Simulation summary

With r²SCAN, we obtain for CuRu2O6 (space group P42/mnm) a mean spins with what they induce (Cu) of 0.62 μB and a mean spins with what they induce (Ru) of 0.82 μB.
With r²SCAN, we obtain for NiCu3 (space group P-6m2) a mean spins with what they induce (Ni) of 0.29 μB.
With r²SCAN, we obtain for BaNdMn2O6 (space group P4/mmm) a mean spins with what they induce (Mn) of 3.49 μB.
Calculations on K3Cd2PtO6 (space group C2/m) with r²SCAN yield a mean spins with what they induce (Pt) of 1 μB.